Calculations on monoclinic Lu2BiSbO8 in #5 with SevenNet-l3i5 (machine-learned potential) yield a vt (polycrystal) of 2.607 km s⁻¹ and a θD^el of 372.6 K. With PET-OMat-S (machine-learned potential), we obtain for tetragonal V-Mo-Ni compound V5MoNi2 in #115 a vt (polycrystal) of 3.518 km s⁻¹ and a θD^el of 497.5 K. Calculations on monoclinic Fr2CsI3Cl6 in #12 with PET-MAD-S 1.6 (machine-learned potential) yield a vt (polycrystal) of 1.414 km s⁻¹ and a θD^el of 142.9 K. With GGA-PBEsol, we obtain for Mg4CdZnS6 in P2/m a vt (polycrystal) of 3.594 km s⁻¹ and a θD^el of 457.3 K. Calculations on trigonal Ti-Os compound Ti2Os in #164 with GGA-PBEsol yield a vt (polycrystal) of 2.687 km s⁻¹ and a θD^el of 365.1 K. With GGA-PBEsol, we obtain for rhombohedral Rb3K2AgBiSb in #160 a vt (polycrystal) of 1.289 km s⁻¹ and a θD^el of 126.4 K. Calculations on monoclinic lutetium tantalum sulfide LuTaS4 in #13 with GGA-PBEsol yield a vt (polycrystal) of 2.147 km s⁻¹ and a θD^el of 262.4 K. Calculations on orthorhombic NiP2 (nickel diphosphide) in #58 with r²SCAN yield a vt (polycrystal) of 4.506 km s⁻¹ and a θD^el of 621.6 K.